Calculations on a freestanding ZrO2 membrane with (010) faces and 6 cation layers, derived from the antipolar orthorhombic Pbca polymorph (indexed on a 10.1 × 5.3 × 5.1 Å cell, in-plane lattice relaxed, with areas as cut, bare) with r2SCAN+rVV10 (remark: not checked against measurements) yield an out-of-plane distance between metal-ion layers 1 and 2, numbered from each free surface and averaged over the two of 2.508 Å, an out-of-plane distance between metal-ion layers 2 and 3, numbered from each free surface and averaged over the two of 2.625 Å and an out-of-plane distance between metal-ion layers 3 and 4, numbered from each free surface and averaged over the two of 2.621 Å.
With r2SCAN+rVV10, we obtain for a free-standing (001) film of 6 cation layers cut from monoclinic (P21/c) HfO2 (with 1 × (3 O replaced by 2 N) on each face per 26 Å² cell) (remark: not checked against measurements) an out-of-plane distance between metal-ion layers 1 and 2, numbered from each free surface and averaged over the two of 2.406 Å, an out-of-plane distance between metal-ion layers 2 and 3, numbered from each free surface and averaged over the two of 2.599 Å and an out-of-plane distance between metal-ion layers 3 and 4, numbered from each free surface and averaged over the two of 2.619 Å.
With r2SCAN+rVV10, we obtain for a free-standing (001) film of 2 cation layers cut from polar orthorhombic (Pca21) Hf0.5Zr0.5O2 (polar axis c, Hf and Zr in alternate planes, with 2 H2O taken up on each face and 1 × (H⁺ taken off on the positive face and H⁺ added on the negative face) per 26 Å² cell) (remark: not checked against measurements) a cation layer 1–2 spacing (numbering from the +P face) of 2.513 Å.